Simulation summary

[TASK] C_O+H near the a-SiO₂/a-InGaZnO₄ interface (model 2), 1.9 Å deep in a-InGaZnO₄, measured from interface 1 (remark: one site in one model; a metastable level in HSE06; its depth differs with its charge; the same calculation in HSE06 missed its lab check): transition level above valence band of amorphous InGaZnO4 (0/-1) = 1.32 eV